DFT results

When CsCu₂Sb₂ (C2/m) (spin-paired calculation) is calculated with r2SCAN meta-GGA, the E_f is -0.2 eV atom⁻¹. We ran r2SCAN meta-GGA on ScMg₄Ni₂ (I4/mmm) (spin-paired calculation) and found that its E_f is 0.1 eV atom⁻¹. When ZrTaN₃ (Pnma) is calculated with r2SCAN meta-GGA, the E_f is -1.4 eV atom⁻¹. When CaGeTe₂ (P4/mmm) is calculated with r2SCAN+rVV10, the E_f is -0.9 eV atom⁻¹. When HfMn₃ (P3m1) is calculated with r2SCAN meta-GGA, the E_f is -0.1 eV atom⁻¹. We ran r2SCAN meta-GGA on Sc₂OsAu (Fm3̄m) and found that its E_f is -0.6 eV atom⁻¹. We ran r2SCAN+U on chromium tantalate (I4₁md) and found that its E_f is -2.9 eV atom⁻¹. We ran r2SCAN+rVV10 on Ba₃InAs₃ (Pnma) and found that its E_f is -1.2 eV atom⁻¹. When rhombohedral barium cyanamide is calculated with r2SCAN meta-GGA, the E_f is -0.9 eV atom⁻¹. As measured, BaCN2 (phase not stated) has a formation enthalpy of -63.6 kcal/mol, or -0.689 eV/atom (298 K). When BaSrMgTeO6 (F-43m) is calculated with r2SCAN meta-GGA, the E_f is -2.5 eV atom⁻¹. When Na₄FeAl₃O₈ (P1) is calculated with r2SCAN meta-GGA, the E_f is -2.5 eV atom⁻¹. We ran r2SCAN meta-GGA on Sc₃Au₅ (P4/mmm) and found that its E_f is -0.9 eV atom⁻¹. When Ti₂V₄O₉ (P3̄c1) is calculated with HSE06 hybrid DFT, the E_f is -2.9 eV atom⁻¹. We ran r2SCAN meta-GGA on Ba₂AuBi (Fm3̄m) and found that its E_f is -1.0 eV atom⁻¹. We ran r2SCAN meta-GGA on CaRu3B2 (P6/mmm) and found that its E_f is -0.3 eV atom⁻¹. We ran r2SCAN meta-GGA on Sc₂SCl₂ (C2/m) and found that its E_f is -2.2 eV atom⁻¹. We ran r2SCAN meta-GGA on AlB2-type yttrium diboride and found that its E_f is -0.6 eV atom⁻¹. When CaMn₆Sn₆ (P6/mmm) is calculated with r2SCAN meta-GGA, the E_f is -0.2 eV atom⁻¹. When antifluorite rubidium oxide is calculated with r2SCAN meta-GGA, the E_f is -1.1 eV atom⁻¹. In experiments on it, the formation enthalpy is -78.9 kcal/mol, or -1.14 eV/atom (marked doubtful in source). When Te₄O₉ (R3̄) is calculated with r2SCAN+rVV10, the E_f is -1.1 eV atom⁻¹. When MgInF₅ (C2/c) is calculated with r2SCAN+rVV10, the E_f is -3.3 eV atom⁻¹. We ran HSE06 hybrid DFT on murdochite-type Ni₆MnO₈ (Fm3̄m) and found that its E_f is -1.5 eV atom⁻¹. We ran r2SCAN+U on Cu11O2(AsO4)6 (P-1) and found that its E_f is -1.1 eV atom⁻¹. We ran r2SCAN meta-GGA on Sc₂MgO (R3̄m) and found that its E_f is -1.6 eV atom⁻¹.